{"formula": "Rb2YbMgBi2", "sg": "P-4m2", "xc": "r2SCAN+rVV10", "Bi 6s-band center vs. VBM (occupied states) [eV]": -10.87, "Bi 6p orbital occupancy per atom": 4.3, "Bi 6p-band center vs. VBM (occupied states) [eV]": -2.27}
{"formula": "CaYCuSe2S", "sg": "Cmcm", "xc": "DFT (r2SCAN)", "S 3p-band center vs. VBM (occupied states) [eV]": -3.54}
{"formula": "CdIn2SnBr6", "sg": "P4mm", "xc": "r2SCAN+rVV10", "Sn 5s-band center vs. VBM (occupied states) [eV]": -5.63, "Sn 5p orbital occupancy per atom": 1.5, "Br 4p orbital occupancy per atom": 5.5, "Br 4p-band center vs. VBM (occupied states) [eV]": -3.02}
{"formula": "KLa2AgS4", "sg": "Cmcm", "xc": "r2SCAN+rVV10", "La 4f-band center vs. VBM (occupied states) [eV]": -1.26, "S 3p orbital occupancy per atom": 4.8, "S 3p-band center vs. VBM (occupied states) [eV]": -1.86}
{"formula": "AgMgGaSe3", "sg": "Cm", "xc": "r2SCAN+rVV10", "Se 4p-band center vs. VBM (occupied states) [eV]": -3.03}
{"formula": "LaI2Br", "sg": "Cmcm", "xc": "r2SCAN+rVV10", "Br 4p-band center vs. VBM (occupied states) [eV]": -2.19}
{"formula": "La2MgTe4", "sg": "I-42d", "xc": "r2SCAN+rVV10", "Te 5p-band center vs. VBM (occupied states) [eV]": -2.16}
{"formula": "HgNiPaSe3", "sg": "P-1", "xc": "r2SCAN+rVV10", "Pa 5f-band center vs. VBM (occupied states) [eV]": -1.69, "Se 4p orbital occupancy per atom": 4.3, "Se 4p-band center vs. VBM (occupied states) [eV]": -3.13}